Computed values

Crystal  Space group  Case  Functional  Remark  Result  lab value
α-GeTe  R3m, no. 160  ε_[11-20] = +3%, uniaxial  DFT (PBEsol)  -  lowest optical-branch frequency at the BZ center (negative for an imaginary mode) 43.10 cm⁻¹; average lattice thermal conductivity at 300 K 3.176 W/(m·K); basal-plane (⊥ c) lattice thermal conductivity at T = 300 K 3.446 W/(m·K); κph ∥ c at 300 K 2.635 W/(m·K); κl,avg (300 K, no isotope scattering) 3.235 W/(m·K)  GeTe (R3m): thermal conductivity = 3 W/(m K) (1e+21 carriers per cm³, 300 K, lattice part, pristine, p-type); unstrained GeTe (R3m): thermal conductivity = 3 W/(m K) (300 K, lattice part), thermal conductivity = 7 W/(m K) (300 K)
Mg2C  Fm-3m, no. 225  (001)-plane biaxial strain: +3%, cell clamped out of plane  SevenNet-0+D3(BJ) (machine-learned potential)  -  lowest optical-branch frequency at the BZ center (negative for an imaginary mode) 317.4 cm⁻¹  -
MoPdNi2Ge2  P4mm, no. 99  uniaxially strained by -1.5% along [001], zero transverse strain  DFT (r2SCAN)  -  lowest optical-branch frequency at the BZ center (negative for an imaginary mode) 101.5 cm⁻¹  -
PbGeTe4  I422  -  DFT (r2SCAN)  -  lowest optical-branch frequency at the BZ center (negative for an imaginary mode) -113.3 cm⁻¹  -
HgGaAlSeTe3  P1, no. 1  -  DFT (PBEsol)  -  lowest optical-branch frequency at the BZ center (negative for an imaginary mode) 40.55 cm⁻¹  -
In2PdNi  P4/mmm, no. 123  constrained to the Mg2PdNi lattice  vdW-DF2  doubtful: it relaxed to a cell whose proportions differ from the given one's by over 8%  lowest optical-branch frequency at the BZ center (negative for an imaginary mode) 58.59 cm⁻¹  -
K2Cd2OSe2  C2/m, no. 12  -  hybrid DFT (HSE06)  -  lowest optical-branch frequency at the BZ center (negative for an imaginary mode) 63.19 cm⁻¹  -
AgCuTlInTe4  I-4, no. 82  -  PET-OMat-S (machine-learned potential)  -  lowest optical-branch frequency at the BZ center (negative for an imaginary mode) 35.03 cm⁻¹  -
LaAl2Si2  P-3m1, no. 164  +2% (0001) biaxial strain  DFT (r2SCAN)  -  lowest optical-branch frequency at the BZ center (negative for an imaginary mode) 130.6 cm⁻¹  -
Cs3Au2Cl  Immm, no. 71  -  hybrid DFT (HSE06)  -  lowest optical-branch frequency at the BZ center (negative for an imaginary mode) 25.68 cm⁻¹  -
SrZnO2  Pnma, no. 62  at 12 gigapascals  hybrid DFT (HSE06)  -  lowest optical-branch frequency at the BZ center (negative for an imaginary mode) 51.30 cm⁻¹  -
Cd2HgZnTe4  Pmm2, no. 25  -  hybrid DFT (HSE06)  -  lowest optical-branch frequency at the BZ center (negative for an imaginary mode) 26.78 cm⁻¹  -